Simulation summary

Formula	Space group	Theory	Result
Sn2Au3Ni3	Amm2	PBEsol	density of electronic states g(E) within roughly 0.2 eV on either side of the Fermi level 0.610 states/eV per atom
HfWCSi	R3m	PBEsol	density of electronic states g(E) within roughly 0.2 eV on either side of the Fermi level 0.400 states/eV per atom; Fermi velocity averaged over the Fermi surface 3.897 10⁵ m/s